| formula | case | functional | remark | c-axis longitudinal acoustic velocity with piezoelectric stiffening [km s⁻¹] |
|---|---|---|---|---|
| wurtzite ZnO with Mn on 25% of the cation sites | stress-free, one quasi-random Zn36Mn12O48 cell | HSE06 hybrid DFT | not checked against measurements; an electronic state is unsure | 6.35 |
| wurtzite GaN with Be on 12.5% of the cation sites and Ge on 12.5% of the cation sites | stress-free, one quasi-random Ga36Be6Ge6N48 cell | r2SCAN meta-GGA | not checked against measurements | 8.20 |